Simulation summary

Within rev-vdW-DF2, the band of the Si-O stretch of OH bonded to Si (mixed with the motion of the slab's own bonds; bend of OH bonded to Si; the lower in wavenumber of 2 such; one mode per cell) at the reacting site after the step O-HfI3* + H2S → O-HfI2(SH)* + HI (earlier: HfI4 binds at O-H and loses I as HI) on alpha-cristobalite SiO2 (101) surface carrying 4.9 × 10¹⁴ single silanols/cm² (1.6 nm² supercell) (remark: the product may have lower forms) is found to have a mean length of the stretching bonds of 1.628 Å.